Computed values

According to r2SCAN+SOC, Cd$_2$PdCa (Pnma) (DFT-r2SCAN optimised structure, c$_0$ < a$_0$ < b$_0$) has a Sharvin conductance per unit area through the (001) plane of 0.410 ×10¹⁵ S/m², a Sharvin conductance per unit area through the (100) plane of 0.434 ×10¹⁵ S/m², a Sharvin conductance per unit area through the (010) plane of 0.499 ×10¹⁵ S/m², a Sharvin conductance per unit area through the (110) plane of 0.478 ×10¹⁵ S/m², a Sharvin conductance per unit area through the (101) plane of 0.422 ×10¹⁵ S/m² and a Sharvin conductance per unit area through the (011) plane of 0.432 ×10¹⁵ S/m².